Computed values

compound	space group	case	method	result
wurtsalt ZnZrN2	P3m1	temperature: 300, grain: 2, mass of: Zn, mass: 28.0	Boltzmann equation in r2SCAN, with Zn's mass set to 28	Tr(κ_ph)/3 at T = 300 K from the phonon Boltzmann equation at the r2SCAN level, with one atomic species assigned a different mass 9.61 W/m-K; phonon thermal conductivity κ_ph in the highest-κ direction at 300 K, from the Boltzmann equation with r2SCAN and a modified mass for one element 9.89 W/m-K; κ_lat along the lowest-conductivity axis (T = 300 K, BTE, r²SCAN, mass of one atomic species changed) 9.05 W/m-K; ratio of maximum to minimum directional lattice thermal conductivity at 300 K from the Boltzmann transport equation with r2SCAN and an altered atomic mass for one element 1.09; r2SCAN BTE isotope-pure κ_ph at T = 300 K, averaged over directions, with one element assigned a different mass 9.76 W/m-K; mean phonon Γ/ω at 300 K (r2SCAN BTE, atomic mass of one species altered) 3.60 %
pseudowollastonite-type SrGeO3	C2/c, No. 15	-	the Bethe-Salpeter equation (on r2SCAN's bands, from G0W0's gap)	calculated E_opt (lowest bright exciton, QP gap from G0W0) 5.88 eV